- Mo(110), with half a layer of O in threefold hollows (2×1), I atom (bonded to Hf, and to 2 Mo of the surface) of intact adsorbed HfI4, coverage 0.89 per nm²: r2SCAN+rVV10 bond length I-Hf 3.02 Å, shortest bond length I-Mo (to the surface) 2.91 Å, longest bond length I-Mo (to the surface) 3.24 Å, height above the adsorbate-free surface's top heavy atom 1.6 Å
- clean α-Al2O3(0001) slab, I atom (bonded to Hf) of intact adsorbed HfI4, adsorbate coverage of 0.73 per nm²: r2SCAN+rVV10 (remark: at best metastable, as a reacted form is lower) bond length I-Hf 2.89 Å, height above the adsorbate-free surface's top heavy atom 2.9 Å
- α-SiO2(0001) (quartz) with 9.7 geminal Si–OH groups per nm², I atom (bonded to Hf; one of 4 alike) of intact adsorbed HfI4, adsorbate coverage of 0.70 per nm²: r2SCAN+rVV10 bond length I-Hf 2.71 Å, height above the adsorbate-free surface's top heavy atom 2.4 Å
- hydroxylated m-HfO2(-111) with terminal and bridging OH coverages of 2.3 and 2.3 nm⁻², I atom (in HfI3; bonded to Hf, and to Hf of the surface; one of 2 alike) of reacted HfI4 (split into HfI3 (on Hf and O) and I (on Hf)), adsorbate coverage of 0.76 per nm²: r2SCAN+rVV10 (remark: other products may be lower) bond length I-Hf 2.83 Å, bond length I-Hf (to the surface) 3.21 Å, height above the adsorbate-free surface's top heavy atom 1.4 Å
- pristine RuAl (110) facet, I atom (bonded to Hf, and to Al and 2 Ru of the surface; one of 2 alike) of intact adsorbed HfI4, adsorbate coverage of 1.00 per nm²: r2SCAN+rVV10 (remark: partly dissociated, with a bond stretched by over 18%) bond length I-Hf 3.28 Å, bond length I-Al (to the surface) 2.84 Å, shortest bond length I-Ru (to the surface) 2.92 Å, longest bond length I-Ru (to the surface) 2.93 Å, height above the adsorbate-free surface's top heavy atom 2.4 Å
- gaseous hafnium tetraiodide (HfI4), I atom (bonded to Hf; one of 4 alike), isolated gas-phase molecule: r2SCAN+rVV10 bond length I-Hf 2.66 Å